- H⁺ fragment ion production via e⁻ + SiHFI → SiFI + H⁺ + 2e⁻ in the gas phase: B2GP-PLYP-D3(BJ)//ωB97X-D3(BJ) (remark: not checked against measurements) thermochemical threshold energy at 0 K 15.52 eV